DFT results

With r2SCAN, we obtain for a tetragonal Rb2KTcO4(100) slab [No. 82] (6.3 Å slab) an average nearest-neighbor distance of 2.149 angstrom, a film thickness (nucleus to nucleus) of 4.767 angstrom and a shortest interatomic contact of 1.777 angstrom. With HSE06, we obtain for a monoclinic Cu2CdGeSSe3(010) slab [No. 8] (8.0 Å slab) an average nearest-neighbor distance of 2.322 angstrom, a film thickness (nucleus to nucleus) of 8.333 angstrom and a shortest interatomic contact of 2.161 angstrom. With r2SCAN, we obtain for an orthorhombic strontium carbonate(110) slab [No. 40] (5.4 Å slab) an average nearest-neighbor distance of 1.504 angstrom, a film thickness (nucleus to nucleus) of 5.514 angstrom and a shortest interatomic contact of 1.259 angstrom. Calculations on a trigonal Mo2CoNi2Si4(10-10) slab [No. 164] (6.5 Å slab) with r2SCAN yield an average nearest-neighbor distance of 2.318 angstrom, a film thickness (nucleus to nucleus) of 5.589 angstrom and a shortest interatomic contact of 2.230 angstrom. With PBEsol, we obtain for a (010) thin film of Ce2Ru2Al (thickness ≈ 10 Å, Lu substituted for the outermost Ce) (remark: doubtful: the cells may differ in a second way, such as a distortion that only some of them made, so their differences needn't come from the stated change) an average nearest-neighbor distance of 2.603 angstrom, a z_max − z_min of the atomic positions of 7.341 angstrom and a shortest interatomic distance between a substituted site and the remainder of the film of 2.773 angstrom. With r2SCAN, we obtain for a rhombohedral ordered Sc2AgIn0.5Al0.5(10-10) slab [No. 166] (4.2 Å slab) an average nearest-neighbor distance of 2.812 angstrom, a film thickness (nucleus to nucleus) of 3.136 angstrom and a shortest interatomic contact of 2.681 angstrom. With r2SCAN, we obtain for a monoclinic CuCd2GaS4(010) slab [No. 8] (5.8 Å slab) an average nearest-neighbor distance of 2.298 angstrom, a film thickness (nucleus to nucleus) of 4.630 angstrom and a shortest interatomic contact of 2.194 angstrom. With r2SCAN, we obtain for an orthorhombic vanadium dioxide(110) slab [No. 63] (4.7 Å slab) an average nearest-neighbor distance of 1.767 angstrom, a film thickness (nucleus to nucleus) of 2.930 angstrom and a shortest interatomic contact of 1.682 angstrom. With HSE06, we obtain for the (010) surface of SrLaCuTe3 [P21/m] (8.7 Å film) an average nearest-neighbor distance of 2.866 angstrom, a film thickness (nucleus to nucleus) of 8.007 angstrom and a shortest interatomic contact of 2.554 angstrom. Calculations on a (100) film of Pt2Pd3Zn2 (about 13 Å thick (on the ordered crystal's own axes), with Ni for the outermost Pd) with PBEsol yield an average nearest-neighbor distance of 2.575 angstrom, a z_max − z_min of the atomic positions of 11.65 angstrom and a shortest interatomic distance between a substituted site and the remainder of the film of 2.469 angstrom. Calculations on a monoclinic Ca2Pd2Bi(100) slab [No. 15] (9.7 Å slab) with r2SCAN yield an average nearest-neighbor distance of 2.768 angstrom, a film thickness (nucleus to nucleus) of 7.729 angstrom and a shortest interatomic contact of 2.671 angstrom. With HSE06, we obtain for the (11-20) surface of CdZn3Te4 [R3m] (8.7 Å film) an average nearest-neighbor distance of 2.638 angstrom, a film thickness (nucleus to nucleus) of 7.517 angstrom and a shortest interatomic contact of 2.600 angstrom. Calculations on the (10-11) surface of YNi6Ge6 [P6/mmm] (7.7 Å film) with r2SCAN yield an average nearest-neighbor distance of 2.430 angstrom, a film thickness (nucleus to nucleus) of 6.435 angstrom and a shortest interatomic contact of 2.339 angstrom. With PBEsol, we obtain for a monoclinic La3GaSi(010) slab [No. 11] (7.3 Å slab) an average nearest-neighbor distance of 2.805 angstrom, a film thickness (nucleus to nucleus) of 5.152 angstrom and a shortest interatomic contact of 2.463 angstrom. Calculations on the (010) surface of Ga5P3Sb2 [Imm2] (10.1 Å film) with HSE06 yield an average nearest-neighbor distance of 2.410 angstrom, a film thickness (nucleus to nucleus) of 8.592 angstrom and a shortest interatomic contact of 2.328 angstrom. Calculations on the (001) surface of ZrPdIn2 [Cmcm] (10.4 Å film) with r2SCAN yield an average nearest-neighbor distance of 2.773 angstrom, a film thickness (nucleus to nucleus) of 9.787 angstrom and a shortest interatomic contact of 2.665 angstrom.